{"formula": "a single Al adatom at a close-packed step of Rh(100)", "xc": "transition-state theory on PBEsol", "remark": "the same calculation in r2SCAN+rVV10 missed its lab check on barriers", "hop frequency per pathway along the bottom of the step at 25 °C [s⁻¹]": 42, "hop frequency per pathway along the bottom of the step at 100 °C [s⁻¹]": 7500, "hop frequency per pathway along the bottom of the step at 250 °C [s⁻¹]": 2.8e+06, "hop frequency per pathway along the bottom of the step at 400 °C [s⁻¹]": 7.4e+07}
{"formula": "single In adatom at a type-A step edge (square microfacet) of Cu(111)", "xc": "transition-state theory on r2SCAN+rVV10", "remark": "this method missed its lab check on barriers", "hop frequency per pathway along the bottom of the step at 25 °C [s⁻¹]": 4.4e+09, "hop frequency per pathway along the bottom of the step at 100 °C [s⁻¹]": 1.5e+10, "hop frequency per pathway along the bottom of the step at 250 °C [s⁻¹]": 5.8e+10}
{"formula": "one adsorbed aluminum atom at a step with a triangular microfacet (B type) on the (0001) surface of osmium", "xc": "transition-state theory on RPBE with r2SCAN+rVV10's prefactor", "remark": "the same calculation in r2SCAN+rVV10 missed its lab check on barriers", "hop frequency per pathway along the bottom of the step at 25 °C [s⁻¹]": 2e+09, "hop frequency per pathway along the bottom of the step at 100 °C [s⁻¹]": 8.6e+09, "hop frequency per pathway along the bottom of the step at 250 °C [s⁻¹]": 4.5e+10, "hop frequency per pathway along the bottom of the step at 400 °C [s⁻¹]": 1.1e+11}
{"formula": "one adsorbed chromium atom at a step with a triangular microfacet (B type) on the (111) surface of platinum", "xc": "transition-state theory on PBEsol", "remark": "the same calculation in r2SCAN+rVV10 missed its lab check on barriers", "hop frequency per pathway along the bottom of the step at 25 °C [s⁻¹]": 1e+06, "hop frequency per pathway along the bottom of the step at 100 °C [s⁻¹]": 2e+07, "hop frequency per pathway along the bottom of the step at 250 °C [s⁻¹]": 5.6e+08, "hop frequency per pathway along the bottom of the step at 400 °C [s⁻¹]": 3.5e+09}
{"formula": "one adsorbed zirconium atom at a step with a triangular microfacet (B type) on the (111) surface of aluminum", "xc": "transition-state theory on RPBE with r2SCAN+rVV10's prefactor", "remark": "the same calculation in r2SCAN+rVV10 missed its lab check on barriers; the adatom is metastable, as it's lower once it enters or rearranges the surface; the prefactor is assumed, and may be tenfold off; only a scale, as the barrier is under 3 kT", "hop frequency per pathway along the bottom of the step at 400 °C [s⁻¹]": 1.2e+11}
{"formula": "one adsorbed tin atom at a step with a triangular microfacet (B type) on the (0001) surface of ruthenium", "xc": "transition-state theory on RPBE with PBEsol's prefactor", "remark": "the same calculation in r2SCAN+rVV10 missed its lab check on barriers", "hop frequency per pathway along the bottom of the step at 25 °C [s⁻¹]": 8.3e+06, "hop frequency per pathway along the bottom of the step at 100 °C [s⁻¹]": 9.7e+07, "hop frequency per pathway along the bottom of the step at 250 °C [s⁻¹]": 1.6e+09, "hop frequency per pathway along the bottom of the step at 400 °C [s⁻¹]": 7.6e+09}
{"formula": "one adsorbed tungsten atom at a step with a triangular microfacet (B type) on the (0001) surface of magnesium", "xc": "transition-state theory on RPBE with r2SCAN+rVV10's prefactor", "remark": "the same calculation in r2SCAN+rVV10 missed its lab check on barriers; the adatom is metastable, as it's lower once it enters or rearranges the surface; functionals disagree on its spin; the prefactor is assumed, and may be tenfold off", "hop frequency per pathway along the bottom of the step at 25 °C [s⁻¹]": 3e+09, "hop frequency per pathway along the bottom of the step at 100 °C [s⁻¹]": 1e+10, "hop frequency per pathway along the bottom of the step at 250 °C [s⁻¹]": 3.9e+10}
{"formula": "one adsorbed magnesium atom at a step with a triangular microfacet (B type) on the (111) surface of palladium", "xc": "transition-state theory on r2SCAN+rVV10 with PBEsol's prefactor", "remark": "this method missed its lab check on barriers; the slab's magnetism may be an artefact", "hop frequency per pathway along the bottom of the step at 25 °C [s⁻¹]": 1.3e+08, "hop frequency per pathway along the bottom of the step at 100 °C [s⁻¹]": 9.7e+08, "hop frequency per pathway along the bottom of the step at 250 °C [s⁻¹]": 9.4e+09, "hop frequency per pathway along the bottom of the step at 400 °C [s⁻¹]": 3.3e+10}